First-principles data

r²SCAN+rVV10 gives Dy-doped tetragonal (P42/nmc) HfO₂ with Dy on 6.25% of cation sites and compensating vacancies on 1.56% of O sites (stress-free, Hf₃₀Dy₂O₆₃ SQS supercell, one configuration) a mean Born effective charge of Dy of 4.00 e, a mean Born effective charge of Hf of 5.25 e and a mean Born effective charge of O of -2.63 e.
r²SCAN+rVV10 gives vacancy-compensated Dy-doped Hf₀.₅Zr₀.₅O₂ (monoclinic, P21/c) with 12.5% Dy on cation sites and 3.12% vacancies on O sites (stress-free, Hf₁₄Zr₁₄Dy₄O₆₂ SQS supercell, one configuration) a mean Born effective charge of Dy of 3.95 e, a mean Born effective charge of Hf of 5.12 e, a mean Born effective charge of Zr of 5.19 e and a mean Born effective charge of O of -2.58 e.